Calculated properties

amorphous SiO2 surface with OH at an areal density of 4.1 nm⁻², N atom (in a molecule with no bond to the surface; bonded to H and 2 C; accepting an H bond from O) of intact adsorbed HNMe2, coverage 0.69 per nm²; HSE06 ΔSCF on r2SCAN+rVV10 geometries (remark: not checked against measurements; one small patch, and a learned potential made the glass; the surface is metastable, as it has a lower form; at best metastable, as a reacted form is lower); core-level N 1s binding-energy shift (relative to N bonded to H and 2 C in gaseous HNMe2): 1.04 eV
β-silicon nitride, Hf incorporated on the Si sublattice, charge 0, atom: N with 3 Si at 1.76 to 1.77 Å and 1 Hf at 2.85 Å, 2.8 Å from the defect; r2SCAN ΔSCF (remark: such values missed their lab check); core-level N 1s binding-energy shift (relative to the same site in the perfect crystal): 0.38 eV; core-level N 1s binding-energy shift (relative to the mean over N's sites in the perfect crystal): 0.48 eV; initial-state part of the N 1s shift (relative to the same site in the perfect crystal): 0.52 eV; final-state (screening) part of the N 1s shift (relative to the same site in the perfect crystal): -0.14 eV